rhombohedral LiMnCl$_3$ (R-3)
functional: DFT-HSE06
remark: doubtful
electron band mass: 2.20 m₀

tetragonal GdYNb$_2$O$_8$ (I-4m2)
functional: DFT-PBEsol
remark: doubtful
electron band mass: 5.96 m₀

SrCaNH (Imma)
functional: DFT (LDA)
electron band mass: 0.61 m₀

Mg$_{3}$SSe$_{2}$SnTe (Cm)
functional: DFT-r2SCAN
electron band mass: 0.35 m₀

La4InGa3O12 (P-1)
functional: DFT-r2SCAN
electron band mass: 0.52 m₀

monoclinic BaCuAgO$_2$ (C2/c)
functional: AM05
electron band mass: 0.40 m₀

triclinic Ag$_4$Ga$_4$Se$_7$S (P1)
functional: DFT-HSE06
electron band mass: 0.13 m₀

monoclinic YScCO (C2/m)
functional: DFT-r2SCAN
remark: doubtful
electron band mass: 0.49 m₀

LaBiO2Se (P21/m)
functional: DFT-r2SCAN
electron band mass: 0.83 m₀

cubic Sr$_6$HfO$_8$ (Fm-3m)
functional: DFT (LDA)
electron band mass: 0.41 m₀

tetragonal Cs$_2$SrMgBi$_2$ (P-4m2)
functional: DFT-PBEsol
electron band mass: 0.11 m₀

triclinic Zn$_3$Cd$_3$B$_2$P$_2$O$_{14}$ (P1)
functional: DFT-PBEsol
electron band mass: 0.42 m₀

Li5CuO4 (C2/m)
functional: DFT-r2SCAN
electron band mass: 1.18 m₀

monoclinic Zn$_2$ZrSn$_3$O$_{10}$ (Cm)
functional: BLYP
electron band mass: 0.31 m₀

monoclinic Sr$_4$PSbICl (P2/m)
functional: DFT-r2SCAN
electron band mass: 0.40 m₀

tetragonal Nb$_2$CoIrPb$_2$ (P-4m2)
functional: DFT (LDA)
electron band mass: 0.29 m₀

trigonal Li$_2$TeCl$_6$ (P-31m), sheet, 3L
functional: vdW-DF3-opt1
electron band mass: 0.95 m₀

Sn3Si2GeN8 (Cm)
functional: HLE16
electron band mass: 0.22 m₀

trigonal ScPbIO$_6$ (P312)
functional: DFT-HSE06
electron band mass: 0.72 m₀

Cs2ThI6 (Fm-3m, #225)
functional: DFT-PBEsol
electron band mass: 0.94 m₀

monoclinic Rb$_2$In$_2$Se$_3$S (Pm)
functional: AK13
remark: doubtful
electron band mass: 0.57 m₀

WMo4Se10 (Cm), sheet, 2 layers
functional: HSEsol
electron band mass: 0.44 m₀

monoclinic SrTlO$_2$Br (P2$_1$/m)
functional: LAK
electron band mass: 0.55 m₀

Zr2Pt2AlBi (I-42d, #122)
functional: DFT-r2SCAN
electron band mass: 0.76 m₀

rhombohedral RbYTlInI$_6$ (R3)
functional: DFT-r2SCAN
remark: doubtful
electron band mass: 1.89 m₀

orthorhombic BaBiAgSSe$_2$ (Cmcm)
functional: DFT-PBEsol
electron band mass: 0.29 m₀

monoclinic Cd$_2$HfSnO$_6$ (P2$_1$/c)
functional: DFT-r2SCAN
electron band mass: 0.28 m₀

monoclinic MgLaCuAsP (Cm)
functional: DFT-r2SCAN
remark: doubtful
electron band mass: 0.51 m₀

Ga4AlP4Sb (Cm)
functional: r2SCAN+rVV10+SOC
electron band mass: 0.26 m₀

Hf3S5Te (R3)
functional: HSE06+D3
electron band mass: 0.56 m₀

SiSb2Te4 (R-3m), sheet, 2 layers
functional: optPBE-vdW
electron band mass: 0.08 m₀

monoclinic BaSrH$_2$Br$_4$ (Pm)
functional: rSCAN
electron band mass: 0.71 m₀